Computed values

β-Ga2O3 in C2/m, No. 12, C–C complex (C_O–C_O), charge +1, spin 1/2, on the O site with 3 Ga at a mean 1.91 Å and the O site with 3 Ga at a mean 1.91 Å, about Ci symmetry, nucleus: Ga with 5 O at 1.94 to 2.11 Å and 1 C at 2.13 Å, 2.13 Å from the atom with the most spin, mean of 2 alike; HSE06 hybrid DFT (remark: the isotropic part lacks core polarization); ⁶⁹Ga isotropic hyperfine coupling 595 MHz; b(⁶⁹Ga) (axial hf term, A∥ = a + 2b) 25.4 MHz
fully strained Al0.25Ga0.75As epilayer on GaAs(001), Ga atom (bonded to 4 As at 2.44 to 2.49 Å; 2.5 Å from the defect's centre; 6.3 Å into the Al0.25Ga0.75As from the interface) at interstitial H (charge -1; 4.8 Å into the Al0.25Ga0.75As from the interface) in a stack; PBEsol ΔSCF on HSE06 geometries (remark: atoms' shifts narrowly missed their lab check; one small model of the interface; the alloy is an ordered stand-in); Ga 2p binding energy shift with respect to the same atom without the defect -0.31 eV; initial-state term of ΔEB(Ga 2p) relative to the same atom in the defect-free model -0.34 eV; Ga 2p ΔBE, final-state part (with defect minus without, same atom) 0.03 eV
amorphous In-Ga oxide (In:Ga = 1:5), Ga atom (bonded to 4 O; 3.75 Å from the defect) at an O vacancy with one H 2.9 Å away (charge -1; as H on metal; the missing O was bonded to 4 Ga; the metals nearest to the vacant site are Ga at 1.4 Å, Ga at 1.5 Å, Ga at 2.4 Å, Ga at 3.5 Å and Ga at 3.8 Å); r2SCAN meta-GGA (remark: such values missed their lab check; a learned potential made the glass; metals trap two of the electrons, and in HSE06 such forms are almost never as stable as charge +1); ⁷¹Ga C_Q 32.0 MHz; EFG asymmetry parameter η 0.39
Ir(111), with a quarter layer of O in fcc hollows (2×2), O atom (in C3CoNO4; bonded to C; O-C 1.13 Å) of reacted Co(CO)3(NO) (split into C2CoNO3 (on Ir) and CO (on Ir and O)), coverage 0.98 per nm²; r2SCAN ΔSCF on r2SCAN+rVV10 geometries (remark: not checked against measurements; other products may be lower); O 1s BE shift, initial-state part (adsorbate-free surface WF added, reference: O bonded to C in gas-phase Co(CO)3(NO)) 0.63 eV